Compound; Symmetry; System; Method; Energy of formation [eV per atom]; observed
Cr4B11; #160; -; PBE; -0.32; -
RbZnSb2; I4/mmm; -; r2SCAN; -0.33; -
U2TaC3; #164; -; PBE; -0.36; -
CeAl2C2; #164; -; r2SCAN; -0.40; -
MnHfN2; #141; -; r2SCAN; -1.33; -
SrLaCuFeO5; Cc; -; r2SCAN+U; -2.44; -
YRu4B4; P42/nmc; -; r2SCAN; -0.49; -
Ag2TiF7; P21; -; r2SCAN+U; -2.45; -
Hf7O8N4; P1; -; PBE; -2.75; -
Zr2Ta3Si4; #14; -; r2SCAN; -0.86; -
KHgAs; #129; -; r2SCAN; -0.34; -
Sn8Si17O32S18; R-3m; -; r2SCAN+rVV10; -2.10; -
MgZr2H6; #164; -; r2SCAN; -0.51; -
Na2Li5Cu2Cl11; #2; -; r2SCAN; -1.63; -
HfTaRh2; #139; -; PBE; -0.57; -
iron(II) hydroxychloride (Fe2(OH)3Cl); #2; -; r2SCAN; -1.16; -
NbNi4As2; #136; -; r2SCAN; -0.34; -
K2NaRhCl6; #164; -; HSEsol; -1.62; -
Li3Pt2Cu3Au4; #123; -; r2SCAN; -0.35; -
Ba2TiReO6; P21/m; -; r2SCAN+U; -2.75; -
P2H4Cl2; #12; -; r2SCAN+D4; -0.32; -
potassium ozonide (KO3); #44; -; HSE06; -0.56; KO3 (I4/mcm): formation enthalpy = -62.1 kcal/mol (298 K)
VOs2; #139; -; PBE; -0.03; -
CaHfTa2N5; #63; spin polarization neglected; PBE; -1.31; -